Calculated properties

Calculations on tetragonal PbTe3 (P4/mmm) with WC (remark: doubtful: the k-mesh, or the interpolation on it, may be too coarse) yield a density of states within about 0.2 eV of the Fermi energy of 0.431 states/eV per atom and a mean carrier speed at the Fermi energy of 10.75 10⁵ m/s.
With DFT-HSE06, we obtain for NbAl (Cmmm) a density of states within about 0.2 eV of the Fermi energy of 0.316 states/eV per atom and a mean carrier speed at the Fermi energy of 7.177 10⁵ m/s.
Calculations on tetragonal CaGa3Al4 (P4/mmm) with r²SCAN+D4 yield a density of states within about 0.2 eV of the Fermi energy of 0.243 states/eV per atom.
With MS2, we obtain for AlB2-type NbB2 a density of states within about 0.2 eV of the Fermi energy of 0.343 states/eV per atom and a mean carrier speed at the Fermi energy of 8.444 10⁵ m/s.